Relaxed structures from a DFT study of the reaction SiH3CH3* → CH3* + SiH3* on Si-terminated Mo3Si(110) precovered with 17.7 F per nm²

They can include metastable forms and reference structures, such as a clean host or a free molecule. Learned potentials proposed many of the starting structures, and made any amorphous part.

A slab (F24Mo48Si24), relaxed in rev-vdW-DF2 with the first 32 atoms held:
96
Lattice="11.9807 0 0 -3.9936 11.2955 0 0 0 25" pbc="T T F"
Si 5.99 0 6
Si 9.984 1.412 6
Si 1.997 2.824 6
Si 5.99 4.236 6
Si -1.997 5.648 6
Si 1.997 7.06 6
Si 5.99 8.472 6
Si -1.997 9.884 6
Mo 0.499 0.706 6.865
Mo 3.494 0.706 6.865
Mo -0.499 3.53 6.865
Mo 8.486 3.53 6.865
Mo 4.493 6.354 6.865
Mo 7.488 6.354 6.865
Mo 0.499 9.178 6.865
Mo 3.494 9.178 6.865
Mo 7.987 0.706 7.729
Mo 5.99 2.118 7.729
Mo 3.994 3.53 7.729
Mo 1.997 4.942 7.729
Mo 0 6.354 7.729
Mo -1.997 7.766 7.729
Mo 7.987 9.178 7.729
Mo 5.99 10.589 7.729
Mo 1.498 2.118 8.594
Mo 10.483 2.118 8.594
Mo 6.489 4.942 8.594
Mo 9.485 4.942 8.594
Mo 2.496 7.766 8.594
Mo 5.491 7.766 8.594
Mo -1.498 10.589 8.594
Mo 1.498 10.589 8.594
Si 3.993 1.427 9.414
Si 7.976 2.817 9.441
Si 3.959 5.62 9.397
Si 8.004 7.053 9.396
Si -0.008 8.433 9.425
Si 3.98 9.893 9.436
Si 7.989 11.279 9.41
Si 0.019 4.271 9.468
Mo 9.449 0.681 10.266
Mo 6.526 9.244 10.345
Mo 6.501 0.741 10.393
Mo 5.4 3.469 10.416
Mo 2.502 3.575 10.434
Mo 1.514 6.341 10.448
Mo -1.494 6.393 10.396
Mo -2.574 9.085 10.364
Mo 1.982 0.673 11.015
Mo 5.989 6.355 11.002
Mo 0.004 10.517 11.017
Mo -0.013 2.077 11.079
Mo 7.948 4.916 11.061
Mo 4.044 7.805 11.057
Mo 2.009 9.174 11.101
Mo 10.023 3.55 11.184
Mo 4.328 1.958 11.971
Mo 7.711 2.161 11.98
Mo 3.568 5.145 12.011
Mo 8.351 7.68 11.977
Mo 4.343 10.711 12.025
Mo 7.527 10.699 11.989
Mo 0.495 4.768 12.108
Mo -0.517 7.926 12.051
Si 10.036 1.334 12.85
F -1.357 4.375 13.05
F -0.703 9.887 13.236
Si 5.236 8.213 13.271
F 6.826 8.882 13.408
Si -1.813 11.204 13.424
Si 7.185 4.549 13.467
Si 6.621 0.108 13.847
F 5.373 1.259 13.806
F 3.178 2.614 13.775
F 5.587 4.528 13.751
Si 1.58 3.181 13.864
F 3.228 5.069 13.867
Si 1.142 7.459 13.889
F 2.753 7.605 13.911
F -3.194 10.404 13.916
F 7.459 2.947 14
F 0.898 5.801 14.037
F 0.86 1.706 14.074
F 8.68 7.464 14.059
F 4.637 9.554 14.075
F 1.706 10.112 14.155
F 10.147 1.781 14.398
Si -1.634 7.447 14.38
F 5.402 7.176 14.471
F 2.825 0.313 14.824
F 7.781 5.259 14.757
F -1.515 6.111 15.226
F 7.262 0.452 15.262
F 1.515 3.679 15.373
F 0.839 7.869 15.41
F -1.667 8.66 15.416
